{"formula": "α-cristobalite SiO2(101) with 4.9 single silanols per nm²", "case": "O atom (in C4H10AlO4; bonded to C and Al; accepting an H bond from O) of the adsorbed product of the step O-AlMe(OiPr)* + O3 → O-AlMe(OCMe2-OOOH)* (earlier: AlMe2(OiPr) monomer binds at O-H and loses Me as CH4), coverage 0.61 per nm²", "xc": "r²SCAN on r²SCAN+rVV10 geometries", "remark": "the product may have lower forms", "O Bader charge (ground state) [e]": -1.38, "q_Bader(O) with the core hole (hole charge included) [e]": -0.79, "Bader electrons gained by the adsorbate upon core-hole creation (overestimates the charge transfer)": 0.12}
{"formula": "the gas-phase dissociation CH3CF=CH2 → CH2=CF + CH3", "case": "parent molecule: 2-fluoropropene", "xc": "PBE0-D3(BJ)//ωB97X-D3(BJ)", "remark": "not checked against measurements", "0 K bond dissociation energy [eV]": 4.44}